{"formula": "tetragonal PtNiGeSi", "sg": "P4mm", "case": "(1 1 0) facet, 9.4 Å thick", "xc": "PBEsol", "near-Fermi-level density of states (DOS, window half-width ≈ 0.2 eV) [states/eV per atom]": 0.249}
{"formula": "NbWO4", "sg": "P-6m2", "case": "neutral Nb vacancy, 24-atom cell", "xc": "PBE+D3(BJ)", "remark": "doubtful", "near-Fermi-level density of states (DOS, window half-width ≈ 0.4 eV) [states/eV per atom]": 0.174}
{"formula": "tetragonal Ti4NbRu5", "sg": "P4/m", "xc": "PBEsol", "bulk modulus K [GPa]": 239}
{"formula": "C15 CaAl2", "sg": "Fd-3m", "case": "indium-on-aluminum substitution, sublattice concentration 1/16", "xc": "PBEsol", "near-Fermi-level density of states (DOS, window half-width ≈ 0.4 eV) [states/eV per atom]": 0.510}